{"compound": "monoclinic HfO2", "space_group": "P21/c", "system": "S on O's site next to a vacancy of O", "method": "PBE0", "remark": "a level of S_O–v_O may be missing", "pairing energy (isolated defects minus complex) for S(O) (q = +2) + V(O) (q = +2) -> (S(O)–V(O)) (q = +4) [eV]": 0.53, "pairing energy (isolated defects minus complex) for S(O) (q = 0) + V(O) (q = +2) -> (S(O)–V(O)) (q = +2) [eV]": 1.40, "pairing energy (isolated defects minus complex) for S(O) (q = 0) + V(O) (q = +1) -> (S(O)–V(O)) (q = +1) [eV]": 0.74, "pairing energy (isolated defects minus complex) for S(O) (q = 0) + V(O) (q = 0) -> (S(O)–V(O)) (q = 0) [eV]": 0.33, "pairing energy (isolated defects minus complex) for S(O) (q = -1) + V(O) (q = -1) -> (S(O)–V(O)) (q = -2) [eV]": 0.51}